compound & space group & case & method & remark & result \\
\hline
TiTa5W6(001) & Immm & 6.8 Å thick film & r²SCAN & - & work function 4.9 eV \\
TiRuPtSn & Imm2 & - & MACE-MPA-0 (machine-learned potential) & - & V/N 16 Å^3/atom \\
Ta3Mo2 & R-3m & Zr substituting for Ta (Zr_Ta) (next to 7 Mo and 7 Ta), on 1 of 21 sublattice sites & BEEF-vdW & doubtful: it includes the strain energy of another functional's geometry & substitution energy E_sub 0.6 eV \\
RuPt2Al4(10-11) & R-3m & 10.8 Å thick film & HSE12s+SOC & - & work function 4.4 eV \\
Cu2MoBr6 & R-3 & - & rVV10 & - & formation energy -0.7 eV per atom \\
Ti4C2SSe & P-6m2 & - & GGA-PBEsol & - & stiffness matrix element C33 360.1 GPa; stiffness matrix element C44 166.6 GPa; Poisson's ratio (Hill) 0.202; polycrystalline P-wave velocity 8.287 km/s; shear sound speed (polycrystalline) 5.063 km/s; Debye temperature (elastic) 716.2 K \\
Ti4Cu3Al & P4mm & neutral Ti vacancy (site 4 of 4), 32-atom cell, from the pure elements & GGA-PBEsol & - & defect formation energy 2.7 eV \\
ordered GeS0.5Se0.25Te0.25 & R3m & neutral Ge antisite on the S site (Ge_S) (site 1 of 2), vs. pure elements, 32 atoms/cell & HSE & doubtful: it includes the strain energy of another functional's geometry & defect formation energy 1.9 eV \\
Zr2Cu3Al & Fmmm & - & GGA-PBEsol & - & V/N 15 Å^3/atom \\
Pd7InSb2As2 & C2/m & - & SCAN+rVV10 & - & computed band gap 0.0 eV \\
W4Se3Te5 & P3m1 & I substituting for Te (site 3 of 5), 1 in 15 & SOGGA11 & doubtful: it includes the strain energy of another functional's geometry & substitution energy E_sub 1.8 eV \\
PdNi2Si3 & P4mm & Al substituting for Si (Al_Si) (site 1 of 6), on 1 of 24 sublattice sites & MACE-MPA-0 (machine-learned potential) & - & substitution energy E_sub -0.6 eV \\